Relaxed structures from a DFT study of the reaction Rh(CH2CHCH2)(CO)2* + O* → Rh(CO)2* + CH2CH(CH2)O* on Rh(211) precovered with 7.5 O per nm²

They can include metastable forms and reference structures, such as a clean host or a free molecule. Learned potentials proposed many of the starting structures, and made any amorphous part.

A slab (O8Rh72), relaxed in rev-vdW-DF2 with the first 36 atoms held:
80
Lattice="10.4379 0 0 -2.0876 10.227 0 0 0 25" pbc="T T F"
Rh 9.394 0.852 6
Rh 7.307 2.557 6
Rh 5.219 4.261 6
Rh 3.131 5.966 6
Rh 1.044 7.67 6
Rh -1.044 9.375 6
Rh 3.479 0 6.778
Rh 1.392 1.704 6.778
Rh -0.696 3.409 6.778
Rh 7.654 5.114 6.778
Rh 5.567 6.818 6.778
Rh 3.479 8.523 6.778
Rh 5.915 0.852 7.556
Rh 3.827 2.557 7.556
Rh 1.74 4.261 7.556
Rh -0.348 5.966 7.556
Rh 8.002 7.67 7.556
Rh 5.915 9.375 7.556
Rh 0 0 8.334
Rh 8.35 1.704 8.334
Rh 6.263 3.409 8.334
Rh 4.175 5.114 8.334
Rh 2.088 6.818 8.334
Rh 0 8.523 8.334
Rh 2.436 0.852 9.112
Rh 0.348 2.557 9.112
Rh 8.698 4.261 9.112
Rh 6.611 5.966 9.112
Rh 4.523 7.67 9.112
Rh 2.436 9.375 9.112
Rh 6.959 0 9.89
Rh 4.871 1.704 9.89
Rh 2.783 3.409 9.89
Rh 0.696 5.114 9.89
Rh -1.392 6.818 9.89
Rh 6.959 8.523 9.89
Rh 7.307 2.551 10.638
Rh 5.22 4.271 10.625
Rh -1.059 9.362 10.641
Rh 9.391 0.841 10.668
Rh 3.123 5.961 10.652
Rh 1.027 7.66 10.679
Rh 1.374 1.693 11.424
Rh 9.738 3.397 11.407
Rh 7.647 5.105 11.382
Rh 5.535 6.815 11.444
Rh 3.478 8.52 11.407
Rh 1.386 10.209 11.429
Rh 5.925 0.855 12.177
Rh 3.826 2.554 12.168
Rh 1.742 4.266 12.171
Rh -0.354 5.978 12.207
Rh 7.986 7.641 12.195
Rh 5.924 9.383 12.184
Rh 8.356 1.706 13.033
Rh 6.267 3.399 12.997
Rh 4.179 5.066 13.014
Rh 2.049 6.763 13.034
Rh 10.379 0.001 13.093
Rh -0.04 8.514 13.069
Rh 8.633 4.248 13.673
Rh 6.605 5.884 13.684
Rh 2.459 0.862 13.819
Rh 0.296 2.586 13.756
Rh 2.441 9.368 13.848
Rh 4.554 7.598 13.856
Rh 7.066 0.046 14.527
Rh 4.967 1.839 14.503
Rh 2.778 3.469 14.51
Rh 0.642 5.106 14.538
Rh 6.971 8.418 14.539
O -0.826 9.688 14.49
Rh 9.02 6.756 14.626
O 2.73 7.579 14.66
O 5.339 0.163 15.431
O 3.236 1.818 15.442
O 0.999 3.379 15.444
O 5.273 8.573 15.508
O -0.193 6.058 15.918
O 7.958 7.652 15.942
